At the HSE06 + spin-orbit coupling level, p-type conduction in tetragonal ScYN₂ (space group P4/mmm, #123) shows a maximum PF/τ at 300 K with a Seebeck coefficient of at least 100 μV/K in magnitude of 9.9 ×10¹⁰ W/(m K² s).
According to r2SCAN+U, Ba6Ni5O15 (space group R32) (at 300 K) has a median mean free path of heat-carrying phonons of 28 nm, a thermal-conductivity-weighted median phonon group velocity of 2.6 km s⁻¹ and a τ_median of heat-conducting phonons of 9.8 ps.